Calculated properties

ZrMnPt2 (space group I-4m2), (100) surface, 3.9 Å film by HSE06 => magnetization M 1.26 Bohr magnetons per atom
Lu1 Po1 (space group Fm-3m), Zr dopant on a Lu site, 1/16 substitution by PBEsol => substitutional energy 1.11 eV
Pt3 S2 Se6 V1 (space group Pm), two-dimensional crystal, layer count 1 by HSE12s => IP 6.04 eV
Ti2PtAl3 (space group Cmmm), neutral Pt vacancy, 36-atom cell by AM05 => DOS within ~0.4 eV of EF 0.701 states/eV per atom
Al6Ge5 (space group R-3c), Se substituting for Ge (4-fold site), 1 in 30 by HSE06 => computed largest gap near EF 0.416 eV
Ca1 S3 Sn2 (space group I4/mmm), (110)-oriented surface, 8.6 Å slab by optPBE-vdW => computed electronic band gap 0.77 eV
In8 Rh1 Sc2 (space group P4/mmm), neutral native In interstitial, 33 atoms/cell by rev-vdW-DF2 => DOS within ~0.4 eV of EF 0.441 states/eV per atom
ScNi2Sb (space group P63/mmc), (10-10) surface, 3.6 Å film by HSE06 => E_vac − EF 3.23 eV